Calculated properties

We ran r²SCAN+U+rVV10 on a (310)-oriented surface of NiBF5 in P4/n and found that its surface formation energy is 0.66 J m-2. When a (110)-oriented surface of Ge2MoO6 in C2/c is calculated with r²SCAN+U, the surface formation energy is 0.69 J m-2. We ran r2SCAN on a (331)-oriented surface of SnIr2Ti3O in Fd-3m and found that its surface formation energy is 1.84 J m-2. When a (151)-oriented surface of Ga3PtRu2 in Cmmm is calculated with r2SCAN, the surface formation energy is 1.87 J m-2. When a (11-20)-oriented surface of In3Pt2 in P-3m1 is calculated with r2SCAN, the surface formation energy is 0.95 J m-2. We ran r2SCAN on a (110)-oriented surface of BiSn2Pt3Hf2Lu in I-4m2 and found that its surface formation energy is 1.68 J m-2. We ran r2SCAN on a (010)-oriented surface of MnCuS2 in Pna21 and found that its surface formation energy is 0.53 J m-2. We ran r²SCAN+rVV10 on a (112)-oriented surface of Ag2Sm5Sb in I4/mcm and found that its surface formation energy is 1.21 J m-2. When a (310)-oriented surface of Sc2CdS4 thiospinel is calculated with r²SCAN+rVV10, the surface formation energy is 0.90 J m-2. When the (310) surface of Ti4Os5Ge in C2/m is calculated with r2SCAN, the surface formation energy is 3.03 J m-2. When a (001)-oriented surface of Tc2V3 in I4/mmm is calculated with r2SCAN, the surface formation energy is 3.55 J m-2. We ran r2SCAN on a (211)-oriented surface of Ag6Ba12Na in Im-3 and found that its surface formation energy is 0.38 J m-2. We ran r²SCAN+rVV10 on a (10-17)-oriented surface of Sb7Te in R-3m and found that its surface formation energy is 0.31 J m-2. We ran r2SCAN on a (10-11)-oriented surface of Sr4Ga6O14 in R3 (remark: may be polar) and found that its surface formation energy is 1.07 J m-2. When a (110)-oriented surface of gamma-WBi2O6 is calculated with r2SCAN (remark: perhaps lowered by a distortion), the surface formation energy is 0.67 J m-2. When a (113)-oriented surface of Pt5HfSi in P4/mmm is calculated with r2SCAN, the surface formation energy is 1.95 J m-2. When the (111) surface of Pd6GaSb in P4/mmm is calculated with r2SCAN, the surface formation energy is 1.39 J m-2. We ran r2SCAN on a (20-21)-oriented surface of MnGe in P63/mmc and found that its surface formation energy is 1.29 J m-2. When a (11-23)-oriented surface of CrGaO3 in R3c is calculated with r2SCAN (remark: may be polar), the surface formation energy is 1.87 J m-2. When a (010)-oriented surface of BeB2 in Cmcm is calculated with r2SCAN, the surface formation energy is 1.29 J m-2. We ran r2SCAN on a (100)-oriented surface of AlFe4Ta3Sb2 in Imm2 (without spin polarization) and found that its surface formation energy is 2.36 J m-2. We ran r2SCAN on the (201) surface of LiGdAg3Ir3(SO4)8 in C2 and found that its surface formation energy is 0.39 J m-2. We ran r2SCAN on a (10-10)-oriented surface of SnInCuCo2Ta2HfGe in P3m1 (without spin polarization) (remark: may be polar) and found that its surface formation energy is 2.29 J m-2. When a (102)-oriented surface of In2CdGeP4 in I-4 is calculated with r²SCAN+rVV10, the surface formation energy is 0.84 J m-2.